DFT results

substitutional Cl at the O site in low-density amorphous InGaZnO4 (ρ = 5.53 g/cm³), O site, defect-free cell: d(O–Ga) = 1.86 Å, d(O–Zn) = 1.94 Å, d(O–In) = 2.32, 2.40 Å; DFT-HSE06 (remark: a learned potential made the glass; not checked against measurements; one site in one model; includes a lasting rearrangement of the glass; a lower form of another sort isn't counted); Fermi level, counted upwards from the conduction band minimum, at which the ion takes two electrons and parts into a neutral O vacancy and a distant ion (charge +1) 0.10 eV